Simulation summary

Task: estimate the r²SCAN result for MgLu2GeO6 (space group R3, #146).
Answer: mass per unit volume 8.136 g/cm3, average nearest-neighbor distance ⟨d_NN⟩ 1.972 angstrom, unit-cell edge length a 5.329 angstrom, length of lattice vector c 13.52 angstrom and mean Lu-site bond distance (CN = 6) 2.254 angstrom

When BaCN2 (orthorhombic, Pn21a or Pnma) is measured, the density is 3.11 g/cm³ (single crystal, X-ray density, X-ray diffraction).
Q: What does HSE06 give for BaCN2 (space group R-3m)?
A: The mass per unit volume is 3.607 g/cm3, the average nearest-neighbor distance ⟨d_NN⟩ is 1.625 angstrom, the unit-cell edge length a is 4.297 angstrom, the length of lattice vector c is 15.32 angstrom and the mean Ba-site bond distance (CN = 6) is 2.812 angstrom.

Task: estimate the r²SCAN result for Pd5Mg (space group Cmmm, #65).
Answer: mass per unit volume 10.23 g/cm3, average nearest-neighbor distance ⟨d_NN⟩ 2.758 angstrom, unit-cell edge length a 3.864 angstrom, lattice parameter b 11.87 angstrom, length of lattice vector c 3.938 angstrom and mean Mg-site bond distance (CN = 12) 2.769 angstrom

Q: What does HSE06 give for Rb2ZnBr4 (rubidium zinc bromide) (space group I4/mmm, #139)?
A: The mass per unit volume is 3.830 g/cm3, the average nearest-neighbor distance ⟨d_NN⟩ is 2.861 angstrom, the unit-cell edge length a is 5.369 angstrom, the length of lattice vector c is 16.72 angstrom and the average distance from the Br site to its first coordination shell is 2.643 angstrom.